Computed values

crystal & space group & system & theory & mean distance from the Fe site to its 12 nearest neighbours [Å] \\
\hline
Fe₂PtCo & P2/m & - & DFT (PBE) & 2.626 \\
CrFeB₇C & Pm & - & DFT (PBEsol) & 2.125 \\
NiFe₅ & P6̄m2 & constrained to the Ru₅Ni lattice & DFT (PBEsol) & 2.635 \\